DFT results

ordered YAl2.5Ga0.5N4 [P4/mmm], using the Y2Sc5GaN8 cell parameters by DFT (PBEsol) (remark: without LO-TO splitting) => highest phonon wavenumber at q = 0 (without LO–TO splitting) 620 cm-1